{"compound": "polar Pca2₁ phase of Hf0.25Zr0.75O2 with 6.25 cat.% Y and compensating vacancies on 1.56% of O sites", "system": "mechanically free, single Zr23Hf7Y2O63 SQS, monodomain, long axis as 1, polarization as 3, sign of P taken from the fluorite reference", "method": "r2SCAN", "remark": "not checked against measurements", "stiffness coefficient C44 [GPa]": 82, "stiffness coefficient C55 [GPa]": 74, "stiffness coefficient C66 [GPa]": 110}
{"compound": "Ca- and Nb-codoped o-ZrO2 (Pca2₁), Ca at 6.25% and Nb at 12.5% of the cation sublattice", "system": "mechanically free, single Zr26Nb4Ca2O64 SQS, monodomain, long axis as 1, polarization as 3, sign of P taken from the fluorite reference", "method": "r2SCAN", "remark": "not checked against measurements", "stiffness coefficient C44 [GPa]": 76, "stiffness coefficient C55 [GPa]": 69, "stiffness coefficient C66 [GPa]": 105}
{"compound": "Al- and W-codoped o-HfO2 (Pca2₁), Al at 6.25% and W at 3.12% of the cation sublattice", "system": "mechanically free, single Hf29Al2WO64 SQS, monodomain, long axis as 1, polarization as 3, sign of P taken from the fluorite reference", "method": "r2SCAN+rVV10", "remark": "not checked against measurements", "stiffness coefficient C44 [GPa]": 91, "stiffness coefficient C55 [GPa]": 82, "stiffness coefficient C66 [GPa]": 124}
{"compound": "polar orthorhombic (Pca21) HfO2 with Y on 12.5% of the cation sites and W on 6.25% of the cation sites", "system": "stress-free, one quasi-random Hf26Y4W2O64 cell, single domain, axis 1 the long one and 3 along the polarization as counted from fluorite", "method": "PBEsol", "remark": "not checked against measurements", "stiffness coefficient C44 [GPa]": 83, "stiffness coefficient C55 [GPa]": 76, "stiffness coefficient C66 [GPa]": 112}
{"compound": "polar Pca2₁ phase of ZrO2 with 12.5 cat.% Eu and compensating vacancies on 3.12% of O sites", "system": "mechanically free, single Zr28Eu4O62 SQS, monodomain, long axis as 1, polarization as 3, sign of P taken from the fluorite reference", "method": "HSE06", "remark": "not checked against measurements; a more distorted form of the stress-free polar phase is lower", "stiffness coefficient C44 [GPa]": 71, "stiffness coefficient C55 [GPa]": 61, "stiffness coefficient C66 [GPa]": 94}
{"compound": "polar Pca2₁ phase of Hf0.5Zr0.5O2 with 6.25 cat.% Tm and compensating vacancies on 1.56% of O sites", "system": "mechanically free, single Hf15Zr15Tm2O63 SQS, monodomain, long axis as 1, polarization as 3, sign of P taken from the fluorite reference", "method": "r2SCAN+rVV10", "remark": "not checked against measurements", "stiffness coefficient C44 [GPa]": 87, "stiffness coefficient C55 [GPa]": 83, "stiffness coefficient C66 [GPa]": 119}
{"compound": "polar orthorhombic (Pca21) ZrO2 with Pr on 12.5% of the cation sites and compensating vacancies on 3.12% of the O sites", "system": "stress-free, one quasi-random Zr28Pr4O62 cell, single domain, axis 1 the long one and 3 along the polarization as counted from fluorite", "method": "PBEsol", "remark": "not checked against measurements; the polar phase is strongly distorted", "stiffness coefficient C44 [GPa]": 63, "stiffness coefficient C55 [GPa]": 56, "stiffness coefficient C66 [GPa]": 73}
{"compound": "polar Pca2₁ phase of HfO2 with 6.25 cat.% Lu and compensating vacancies on 1.56% of O sites", "system": "one Hf30Lu2O63 quasi-random supercell as a single-domain (111) film, equibiaxial strain of -2%, Voigt axes set with 1 on the long axis and 3 on the polarization vector counted from the fluorite structure", "method": "PBEsol", "remark": "not checked against measurements", "stiffness coefficient C44 [GPa]": 87, "stiffness coefficient C55 [GPa]": 90, "stiffness coefficient C66 [GPa]": 127}
{"compound": "polar Pca2₁ phase of HfO2 with 12.5 cat.% Gd and compensating vacancies on 3.12% of O sites", "system": "one Hf28Gd4O62 quasi-random supercell as a single-domain (111) film, equibiaxial strain of 0%, Voigt axes set with 1 on the long axis and 3 on the polarization vector counted from the fluorite structure", "method": "r2SCAN+rVV10", "remark": "not checked against measurements", "stiffness coefficient C44 [GPa]": 80, "stiffness coefficient C55 [GPa]": 59, "stiffness coefficient C66 [GPa]": 105}
{"compound": "S-for-anion substituted Pca21 ZrO2, 1.56% of the anion sites", "system": "zero external stress, Zr32O63S periodic cell, one domain, index 1 for the long axis and 3 for the polar axis, pointing along P relative to fluorite", "method": "r2SCAN", "remark": "not checked against measurements", "stiffness coefficient C44 [GPa]": 82, "stiffness coefficient C55 [GPa]": 83, "stiffness coefficient C66 [GPa]": 118}
{"compound": "polar orthorhombic (Pca21) ZrO2 with Nd on 6.25% of the cation sites and compensating vacancies on 1.56% of the O sites", "system": "(001) film at -2% biaxial strain, one quasi-random Zr30Nd2O63 cell, single domain, axis 1 the long one and 3 along the polarization as counted from fluorite", "method": "r2SCAN+rVV10", "remark": "not checked against measurements", "stiffness coefficient C44 [GPa]": 83, "stiffness coefficient C55 [GPa]": 85, "stiffness coefficient C66 [GPa]": 125}
{"compound": "Ba- and W-codoped o-Hf0.5Zr0.5O2 (Pca2₁), Ba at 3.12% and W at 3.12% of the cation sublattice", "system": "mechanically free, single Hf15Zr15BaWO64 SQS, monodomain, long axis as 1, polarization as 3, sign of P taken from the fluorite reference", "method": "LDA", "remark": "not checked against measurements", "stiffness coefficient C44 [GPa]": 86, "stiffness coefficient C55 [GPa]": 88, "stiffness coefficient C66 [GPa]": 125}
{"compound": "aluminum- and yttrium-doped Pca2_1 HfO2 with the two dopants on 3.12% and 3.12% of the cation sites respectively and 1.56% of the O sites vacant for charge compensation", "system": "mechanically free, single Hf30AlYO63 SQS, monodomain, long axis as 1, polarization as 3, sign of P taken from the fluorite reference", "method": "r2SCAN", "remark": "not checked against measurements", "stiffness coefficient C44 [GPa]": 87, "stiffness coefficient C55 [GPa]": 75, "stiffness coefficient C66 [GPa]": 119}
{"compound": "polar orthorhombic (Pca21) Hf0.5Zr0.5O2 with Y on 6.25% of the cation sites and P on 6.25% of the cation sites", "system": "stress-free, one quasi-random Hf14Zr14Y2P2O64 cell, single domain, axis 1 the long one and 3 along the polarization as counted from fluorite", "method": "LDA", "remark": "not checked against measurements", "stiffness coefficient C44 [GPa]": 77, "stiffness coefficient C55 [GPa]": 70, "stiffness coefficient C66 [GPa]": 103}
{"compound": "polar orthorhombic HfO2 doped with 3.12% Mg (cation-site basis) with both compensating (1.56%) and uncompensated (3.12%) vacancies on the O sites", "system": "mechanically free, single Hf31MgO61 SQS, monodomain, long axis as 1, polarization as 3, sign of P taken from the fluorite reference", "method": "r2SCAN", "remark": "not checked against measurements", "stiffness coefficient C44 [GPa]": 88, "stiffness coefficient C55 [GPa]": 81, "stiffness coefficient C66 [GPa]": 121}
{"compound": "La- and W-codoped o-HfO2 (Pca2₁), La at 6.25% and W at 3.12% of the cation sublattice", "system": "mechanically free, single Hf29La2WO64 SQS, monodomain, long axis as 1, polarization as 3, sign of P taken from the fluorite reference", "method": "PBEsol", "remark": "not checked against measurements", "stiffness coefficient C44 [GPa]": 85, "stiffness coefficient C55 [GPa]": 80, "stiffness coefficient C66 [GPa]": 117}
{"compound": "polar Pca2₁ phase of Hf0.75Zr0.25O2 with 6.25 cat.% Al and compensating vacancies on 1.56% of O sites", "system": "mechanically free, single Hf23Zr7Al2O63 SQS, monodomain, long axis as 1, polarization as 3, sign of P taken from the fluorite reference", "method": "HSE06", "remark": "not checked against measurements", "stiffness coefficient C44 [GPa]": 78, "stiffness coefficient C55 [GPa]": 58, "stiffness coefficient C66 [GPa]": 100}
{"compound": "polar orthorhombic Pca21 phase of HfO2 in which lanthanum replaces 6.25% of the cations, filling consecutive cation planes normal to c one at a time, and 1.56% of the oxygen atoms are removed for charge balance", "system": "zero external stress, Hf30La2O63 periodic cell, one domain, index 1 for the long axis and 3 for the polar axis, pointing along P relative to fluorite", "method": "r2SCAN+rVV10", "remark": "not checked against measurements", "stiffness coefficient C44 [GPa]": 90, "stiffness coefficient C55 [GPa]": 90, "stiffness coefficient C66 [GPa]": 125}
{"compound": "polar orthorhombic (Pca21) HfO2 with Sc on 6.25% of the cation sites and V on 6.25% of the cation sites", "system": "stress-free, one quasi-random Hf28Sc2V2O64 cell, single domain, axis 1 the long one and 3 along the polarization as counted from fluorite", "method": "LDA", "remark": "not checked against measurements", "stiffness coefficient C44 [GPa]": 88, "stiffness coefficient C55 [GPa]": 88, "stiffness coefficient C66 [GPa]": 132}
{"compound": "polar Pca2₁ phase of HfO2 with 12.5 cat.% La and compensating vacancies on 3.12% of O sites", "system": "one Hf28La4O62 quasi-random supercell as a single-domain (001) film, equibiaxial strain of +2%, Voigt axes set with 1 on the long axis and 3 on the polarization vector counted from the fluorite structure", "method": "PBEsol", "remark": "not checked against measurements; the polar phase is strongly distorted", "stiffness coefficient C44 [GPa]": 69, "stiffness coefficient C55 [GPa]": 41, "stiffness coefficient C66 [GPa]": 62}
{"compound": "polar orthorhombic (Pca21) Hf0.5Zr0.5O2 with Ca on 3.12% of the cation sites and Ta on 6.25% of the cation sites", "system": "stress-free, one quasi-random Zr15Hf14Ta2CaO64 cell, single domain, axis 1 the long one and 3 along the polarization as counted from fluorite", "method": "HSE06", "remark": "not checked against measurements", "stiffness coefficient C44 [GPa]": 92, "stiffness coefficient C55 [GPa]": 85, "stiffness coefficient C66 [GPa]": 126}
{"compound": "polar o-Hf0.25Zr0.75O2 with 6.25% of the cations replaced by Ti", "system": "mechanically free, single Zr23Hf7Ti2O64 SQS, monodomain, long axis as 1, polarization as 3, sign of P taken from the fluorite reference", "method": "LDA", "remark": "not checked against measurements", "stiffness coefficient C44 [GPa]": 86, "stiffness coefficient C55 [GPa]": 90, "stiffness coefficient C66 [GPa]": 131}
{"compound": "polar Pca2₁ phase of ZrO2 with 18.8 cat.% Ho and compensating vacancies on 4.69% of O sites", "system": "mechanically free, single Zr26Ho6O61 SQS, monodomain, long axis as 1, polarization as 3, sign of P taken from the fluorite reference", "method": "PBEsol", "remark": "not checked against measurements; the polar phase is strongly distorted; a more distorted form of the stress-free polar phase is lower", "stiffness coefficient C44 [GPa]": 60, "stiffness coefficient C55 [GPa]": 53, "stiffness coefficient C66 [GPa]": 71}